SrLa$_2$Zn (space group P4/mmm) by r²SCAN → imaginary part of the interband dielectric function at 0.5 eV 52, imaginary part of the interband dielectric function at 0.75 eV 40, imaginary part of the interband dielectric function at 1 eV 37, imaginary part of the interband dielectric function at 1.25 eV 28, imaginary part of the interband dielectric function at 1.5 eV 23, imaginary part of the interband dielectric function at 2 eV 12
Ni2HfGa (space group Fm-3m) by r²SCAN → imaginary part of the interband dielectric function at 0.5 eV 39, imaginary part of the interband dielectric function at 0.75 eV 36, imaginary part of the interband dielectric function at 1 eV 36, imaginary part of the interband dielectric function at 1.25 eV 17, imaginary part of the interband dielectric function at 1.5 eV 13, imaginary part of the interband dielectric function at 2 eV 18
BaAg$_2$Bi$_2$O$_6$ (space group C2/m) by r²SCAN → imaginary part of the interband dielectric function at 3 eV 0.91, imaginary part of the interband dielectric function at 5 eV 5.1
Li$_3$CdGa (space group P2$_1$/m) by r²SCAN → imaginary part of the interband dielectric function at 3 eV 12, imaginary part of the interband dielectric function at 5 eV 3.4
Ti$_2$Ru$_5$GaB$_2$ (space group P4/mbm) by r²SCAN → imaginary part of the interband dielectric function at 3 eV 26, imaginary part of the interband dielectric function at 5 eV 11
Y$_2$ZrIr$_4$Ge$_3$ (space group P$\bar{4}$m2) by r²SCAN → imaginary part of the interband dielectric function at 0.5 eV 40, imaginary part of the interband dielectric function at 0.75 eV 29, imaginary part of the interband dielectric function at 1 eV 25, imaginary part of the interband dielectric function at 1.25 eV 19, imaginary part of the interband dielectric function at 1.5 eV 13, imaginary part of the interband dielectric function at 2 eV 14
Mg$_3$Rh$_3$Sb (space group R$\bar{3}$m) by r²SCAN → imaginary part of the interband dielectric function at 0.5 eV 34, imaginary part of the interband dielectric function at 0.75 eV 30, imaginary part of the interband dielectric function at 1 eV 28, imaginary part of the interband dielectric function at 1.25 eV 38, imaginary part of the interband dielectric function at 1.5 eV 25, imaginary part of the interband dielectric function at 2 eV 22
V$_4$MoFe$_3$ (space group Pmmm) by r²SCAN → imaginary part of the interband dielectric function at 0.5 eV 52, imaginary part of the interband dielectric function at 0.75 eV 42, imaginary part of the interband dielectric function at 1 eV 39, imaginary part of the interband dielectric function at 1.25 eV 34, imaginary part of the interband dielectric function at 1.5 eV 27, imaginary part of the interband dielectric function at 2 eV 24